Calculated properties

ordered WS₀.₅Se₁.₅ (space group No. 187) by PBE+D3(BJ) => volume per atom 19.2 Å^3/atom